Calculated properties

- La₄AsPTe₂ (space group Pmm2), -3% biaxial strain in the (001) plane, other dimensions held: optB88-vdW density of states N(E) averaged over approximately EF ± 0.2 eV 0.294 states/eV per atom